| Crystal | System | Method | Remark | Result |
|---|---|---|---|---|
| Al_2 cluster supported on a MoTe2 monolayer | energetically best arrangement flat on the substrate | r2SCAN+rVV10 | - | r_min(Al-Al) within the cluster 2.77 Å; shortest distance to a surface Te atom 2.85 Å; net Bader charge of the cluster 1.00 e; total Hirshfeld spin moment of the cluster 0.6 Bohr magnetons; adhesion energy relative to the free cluster frozen in its supported geometry (positive = bound) 1.59 eV |
| supported Al_6 cluster on bare RuO2(110) | energetically best arrangement flat on the substrate | PBEsol | the slab's magnetism may be an artefact | r_min(Al-Al) within the cluster 2.55 Å; shortest distance to a surface O atom 1.78 Å; net Bader charge of the cluster 7.24 e; total Hirshfeld spin moment of the cluster 0.0 Bohr magnetons; adhesion energy relative to the free cluster frozen in its supported geometry (positive = bound) 17.94 eV |